DFT results

Crystal & Functional & Remark & BDE at 0 K [eV] \\
\hline
gas-phase dissociation Ta(allyl)Cl4 → TaCl4 + allyl & PBE0-D3(BJ)//ωB97X-D3(BJ) & not checked against measurements & 1.84 \\
gas-phase dissociation RhMeCl → RhMe + Cl & B2GP-PLYP-D3(BJ)//ωB97X-D3(BJ) & not checked against measurements; a ground state's spin is unsure & 3.29 \\
dissociation of TiCl$_{2}$(OH)$_{2}$ into TiCl(OH)$_{2}$ and Cl in the gas phase & r2SCAN-D4//ωB97X-D3(BJ) & not checked against measurements & 4.36 \\
gas-phase dissociation Ni(EtCp)(OH) → Ni(OH) + EtCp & ωB97M-V//ωB97X-D3(BJ) & not checked against measurements & 3.40 \\